Simulation summary

K₂NiPd₃F₁₂ in P1, #1
functional: r2SCAN+U
DOS effective mass m_d* of the conduction band: 4.2 m₀
effective density of states in the conduction band at room temperature: 2.1e+20 per cm³
spacing of the two lowest conduction bands in the spin channel of the CBM: 0.21 eV
separation between the spin-up and spin-down conduction band minima: 0.05 eV
m_h: 1.4 m₀
density of states effective mass of holes: 3.1 m₀

TiVMo₃ in Cmcm, #63
functional: r²SCAN
imaginary part of the interband dielectric function at 0.5 eV: 108
imaginary part of the interband dielectric function at 0.75 eV: 66
imaginary part of the interband dielectric function at 1 eV: 54
imaginary part of the interband dielectric function at 1.25 eV: 42
imaginary part of the interband dielectric function at 1.5 eV: 35
imaginary part of the interband dielectric function at 2 eV: 30